First-principles data

crystal	space group	system	functional	remark	result
MgV₂S₂O₄	C2/m	-	PBEsol	-	static dielectric constant 13.9
BaCdO₂	P3₁21	-	r²SCAN+D3(BJ)	-	computed smallest direct gap 2.135 eV
Mg₃MnFe₂Pt₆	Cmmm	-	r²SCAN	not the ground state	density of states within about 0.4 eV of the Fermi level 0.391 states/eV per atom; spin polarisation near the Fermi level -45.28 %; highest zone-centre vibration of the computed cell 317.3 cm⁻¹; largest spin moment on one atom 4.098 μB; energy of mixing from MgFePt2 and MgMnPt2 in the P4/mmm structure 1.156 meV/atom
Ag₂ScBO₄	I4̄	+3.6% [100]/[001] shear strain	r²SCAN+D3(BJ)	-	computed smallest direct gap 1.777 eV
Zr₂Nb₂CN₃	P4mm	-	r²SCAN	-	density of states within about 0.2 eV of the Fermi level 0.337 states/eV per atom
La₂InNiB₂N₂	P4̄m2	-	SevenNet-0 (machine-learned potential)	-	lowest optical phonon at the zone centre (negative if imaginary) 68.02 cm⁻¹
NaAg2ScCl6	R-3	+2% uniaxial strain along [1-100]	r²SCAN	-	energy relative to the unstrained cell 0.813 meV/atom; uniaxial stress, positive in tension 0.553 GPa
NbCu2Al	P63/mmc	-	SevenNet-0 (machine-learned potential)	-	elastic constant C44 40.06 GPa; Poisson's ratio (Hill average) 0.388; longitudinal speed of sound in a polycrystal 5.372 km/s; transverse speed of sound in a polycrystal 2.296 km/s; elastic Debye temperature 316.3 K
CdGePAs	I212121	-	r²SCAN	-	lowest optical phonon at the zone centre (negative if imaginary) 54.30 cm⁻¹; mean lattice thermal conductivity at 300 K 8.884 W/(m K); mean lattice thermal conductivity at 300 K with a single isotope of each element 9.067 W/(m K)
Sr₂BaBN₃	P4/mmm	-	PBEsol	-	formation energy -0.92 eV per atom
Cu₂AlTlSe₄	I4̄	-	r²SCAN	-	formation energy -0.52 eV per atom
MgTiPd₂	Fm3̄m	-	SevenNet-0 (machine-learned potential)	-	bulk modulus 120 GPa